Computed values

crystal; space group; theory; result
Ga5Ag; P4/mmm; DFT (r2SCAN); "partial DOS of Ag 4d states at E_F per eV and Ag atom 0.063; partial DOS of Ga 4s states at E_F per eV and Ga atom 0.13; partial DOS of Ga 4p states at E_F per eV and Ga atom 0.27"
Al4Cu2Ca3; C2/m; DFT (r2SCAN); computed bandgap energy 0.0 eV